Task: estimate the DFT-HSE06 result for O vacancy near the amorphous HfO2/amorphous InGaZnO4 interface (mixed Ga/In coordination (1 Ga, 2 In), 5.2 Å inside a-InGaZnO4 from interface 2) (remark: one site in one model; a metastable level; the glass itself may hold the carrier; includes a wider rearrangement of the stack; not converged with the cell's size; this method missed its lab check).
Answer: +1/0 CTL referenced to the VBM of amorphous InGaZnO4 1.89 eV, trap level (+1/0) below EC of a-InGaZnO4 0.74 eV, +1/0 CTL referenced to the VBM of amorphous HfO2 1.33 eV and trap level (+1/0) below EC of a-HfO2 4.22 eV

Task: estimate the rev-vdW-DF2 result for the band of the bend of SiH bonded to three Si (mixed with the rock of BH2 bonded to Ge and Si; the lower in wavenumber of 2 such; one mode per cell) at the reacting site after the step BH3(g) + H* → BH2* + H2(g) (at a surface Ge atom next to Si) on H-capped (001) face of silicon with 2×1 periodicity (lateral cell size 2.4 nm²) (remark: the product may have lower forms).
Answer: harmonic normal-mode frequency 586 cm⁻¹

Task: estimate the scalar-relativistic r²SCAN result for an isolated neutral Co–I atom pair (lowest-energy state found, separate α and β spatial orbitals).
Answer: ⟨S²⟩(R = 0.7 Å) 0.00, ⟨S²⟩(R = 0.8 Å) 0.00, ⟨S²⟩(R = 0.9 Å) 0.00, ⟨S²⟩(R = 1 Å) 0.00, ⟨S²⟩(R = 1.1 Å) 0.00 and ⟨S²⟩(R = 1.2 Å) 2.00

Q: What does PBE0-D3(BJ) on r²SCAN+rVV10 geometries give for the reaction In-O + H2O → In-OH + H-O of one molecule with one In-O bond in InGaZnO4 glass (at the bond with the lowest TS energy found) (remark: barely checked against measurements; a learned potential made the glass; probably about 0.2 eV too low, to judge by coupled cluster on molecules; the search is unsure in glasses with a metal; the molecule may have easier ways to react; the attacked bond doesn't fully break; includes the molecule's move from another atom, where it may react more easily)?
A: The activation energy relative to the molecule's lowest-energy state next to the bond is 0.13 eV.

Q: What does RPBE//rev-vdW-DF2 give for the reaction HN(CH3)2* → N(CH3)2* + H* on Si-terminated ZrSi2(021) (axes c < a < b) (remark: not checked against measurements)?
A: The reaction energy E_rxn, non-interacting separate adsorbates is -0.74 eV.

Task: estimate the PBEsol on r²SCAN geometries result for vanadium on a rhodium site at an antiphase domain boundary lying on (110) in RhAl in Pm-3m, #221 (R = 1/2[1-11], after in-plane sliding away from the ideal structure) (remark: not checked against measurements).
Answer: E_seg at the site nearest the fault plane, negative for binding -0.048 eV

Task: estimate the DFT (LDA) result for a stack of α-In2Se3-type In2S3 (fourfold side down), α-In2Se3-type In2S3 (fourfold side down) and α-In2Se3-type In2S3 (fourfold side up) (bottom to top) in AbBcA BcCaB CbAaC stacking (stacking notation starts at the bottom, capitals mark anions) (remark: not checked against measurements; rough, as the gap is nearly or fully closed).
Answer: vertical distance between the adjacent surface atomic planes of layers 1 and 2, counted from the bottom 2.737 Å and vertical distance between the adjacent surface atomic planes of layers 2 and 3, counted from the bottom 2.744 Å

Task: estimate the r²SCAN+rVV10 result for polar orthorhombic (space group No. 29) ZrO2 with Y on 6.25% of cation sites, compensating V_O on 1.56% and uncompensated V_O on 1.56% of O sites (zero stress, single Zr30Y2O62 SQS, homogeneous polarization switching via the tetragonal phase).
Answer: mean displacement of the anion sublattice relative to the cation sublattice 0.538 Å and Z* of an anion averaged over its travel -1.97 e

Q: What does rev-vdW-DF2 give for Pt-substituted PtSi(011) (Si-terminated, one Si → Pt, site depth 1.9 Å) (indexed with b < a < c)?
A: The Pt height above the topmost atoms of the clean surface is -2.01 Å, the distance of Pt from the ideal lattice position is 0.30 Å, the shortest Pt–Si distance is 2.36 Å, the Pt–Pt separation to the closest platinum atom is 2.65 Å, the Bader charge on Pt is -0.66 e and the maximal displacement magnitude among host atoms is 0.52 Å.

Q: What does harmonic transition-state theory on rev-vdW-DF2 give for the reaction HfCl* + H* → Hf* + HCl* on Si-terminated HfSi(210) (axes b < c < a) (remark: this method missed its lab check on barriers; freeing the products takes more than this barrier; no saddle, and the path may rise further; a reactant or product has no intact minimum)?
A: The log10 of the forward reaction rate per site in s⁻¹ at unit coverages and 200 °C is -13.2, the log10 of the forward reaction rate per site in s⁻¹ at unit coverages and 300 °C is -8.4 and the log10 of the forward reaction rate per site in s⁻¹ at unit coverages and 400 °C is -5.0.

Task: estimate the ωB97M(2)//PBE0-D3(BJ) result for the gas-phase reaction Sb(OMe)3 + NH3 → Sb(NH2)(OMe)2 + MeOH (remark: not checked against measurements).
Answer: reaction enthalpy at 298 K 32.8 kJ mol⁻¹

Task: estimate the r²SCAN+rVV10 result for the band of the Ge-O stretch of O bonded to Ge and Hf (mixed with the Hf-O stretch of O bonded to Ge and Hf; one mode per cell) at the reacting site after the step O-H* + HfCl4 → O-HfCl3* + HCl on Ge(100)-(2×1), with one OH and one H on each dimer, and every OH on the same side of the row (1.3 nm² cell) (remark: the product may have lower forms).
Answer: harmonic normal-mode frequency 472 cm⁻¹ and harmonic frequency ω of the deuterated analog (D for H) 474 cm⁻¹

Task: estimate the a mean-field microkinetic model on rev-vdW-DF2 (worse than guessing on published processes) result for thermal AB-cycle ALD of TaSi2 (A = Ta(CH3)3Cl2, B = SiH2I2) on Si-terminated TaSi2(10-12) (doses: 10 Pa for 2 s then 100 Pa for 10 s, with 5 s purges) (remark: this model missed its lab check; the model has no sink for the precursor's carbon, so any that stays limits growth; some by-products' volatility is assumed; saturation is unsure, as dense layers rebuild the surface; no growth of TaSi2, with solid SiC favoured; that may be false, as this functional puts deposition too far uphill; not yet steady).
Answer: net number of Si atoms deposited per unit area per cycle at 100 °C 0.011 atoms/nm² and net number of Ta atoms deposited per unit area per cycle at 100 °C 0.0056 atoms/nm²

Q: What does r²SCAN+rVV10 give for the reaction O-SiH3* + NH2 → O-SiH2* + NH3 (hydrogen abstraction by a radical; following O-H* + SiH3(NiPr2) → O-SiH3* + HNiPr2; the grafted Si is bonded to one O of the surface) on α-cristobalite SiO2(101) at a hydroxyl coverage of 4.9 nm⁻² (one OH per silanol Si) (periodic cell with a 1.63 nm² cross section) (remark: not checked against measurements)?
A: The ΔE_rxn (separated reactants → separated products) is -0.72 eV, the reaction energy from isolated reactants to adsorbed products (before desorption) is -1.31 eV and the energy required to desorb the gaseous product is 0.58 eV.

Q: What does r²SCAN+rVV10 give for wurtzite Al0.67Sc0.33N doped with 16.7% La on the cation sites (Al24Sc16La8N48 SQS (one configuration), (0001) film strained biaxially by -2%, homogeneous +P to -P or reverse switching through the layered hexagonal structure)?
A: The transition-state volume per cation is 24.34 Å^3, the c/a ratio at the saddle point is 1.497 and the calculated electronic band gap (at the transition state) is 1.83 eV.

Task: estimate the r²SCAN+rVV10//rev-vdW-DF2 result for Mo((CH3)3CNH2)((CH3)3CN)(NH2) adsorbed on Mo/N-terminated β-Mo2N(001) (remark: the same calculation in rev-vdW-DF2 missed its lab check).
Answer: formation energy taking Mo(s), CH4(g), NH3(g) and H2(g) as the reference states 2.81 eV